transition-state theory on optB88-vdW//r2SCAN+rVV10 (no better than guessing on published processes) gives the initial uptake of tricarbonyl(trimethylenemethane)ruthenium after the inhibitor (dimethylamino)trimethylsilane (100 Pa; a layer with a one-molecule gap in each cell wherever it stays) on Si(100)-(2×1), with one H on each dimer atom versus amorphous SiO2 with 4.1 OH per nm² (precursor at 10 Pa) (remark: r2SCAN+rVV10 missed its lab check on sticking probabilities; first steps on ideal surfaces, not a film's selectivity; one patch of a glass that a learned potential made; the reference surface relaxed to a lower form; the slab has a lower form; this approach missed its lab check on selectivity; uptake on H-terminated Si is rough; uptake on SiO2 is rough) a log10(uptake rate on H-terminated Si / uptake rate on SiO2) at 150 °C of -0.7.